| crystal | case | method | remark | result |
|---|---|---|---|---|
| P42/nmc tetragonal Hf₀.₂₅Zr₀.₇₅O₂, Ca on 3.12% of cation sites, compensating O vacancies on 1.56% of O sites | unstressed, disorder represented by a single Zr₂₄Hf₇CaO₆₃ quasirandom cell | r²SCAN | not checked against measurements | average high-frequency dielectric constant ε∞ 4.94 |
| HF-mediated hydrolysis of the Si–Cl bond on halogen-etched silicon in aqueous media (cluster model: SiH₂(SiH₃)–Cl) | 3 added explicit waters, c(etchant) = 1 mol/L, direct no-adduct path instead of the lowest path located | r2SCAN-D4/SMD//B3LYP-D4 | this method missed its lab check | Gibbs free energy barrier at 25 °C (largest rise from the reactants or any preceding minimum) 43.3 kJ mol⁻¹ |
| cleavage of the TaClBr₃–Br bond in gas-phase TaClBr₄ | - | r2SCAN-D4//ωB97X-D3(BJ) | not checked against measurements | dissociation energy at 0 K 3.03 eV |
| rocksalt-structured AlN with substitutional Lu at a cation fraction of 33.3% | unstressed, disorder represented by a single Al₃₂Lu₁₆N₄₈ quasirandom cell | LDA | the same calculation in r2SCAN+rVV10 missed its lab check | energy above the wurtzite phase 166.0 meV per formula unit |